{"formula": "aluminum on the gallium site with added fluorine near the interface of a-HfO2 on a-InGaZnO4", "case": "6.4 Å into the amorphous InGaZnO4 from interface 1", "xc": "HSE", "remark": "one site in one model; shallow levels aren't counted", "most stable charge state over the full E_F range of the a-InGaZnO4 bandgap [e]": -1}
{"formula": "Sn substituting for Ga near the a-Al2O3/a-InGaZnO4 interface", "case": "0.4 Å into the amorphous InGaZnO4 from interface 2, at a site bonded to 5 O", "xc": "r²SCAN", "remark": "one site in one model; shallow levels aren't counted", "most stable charge state over the full E_F range of the a-InGaZnO4 bandgap [e]": 1}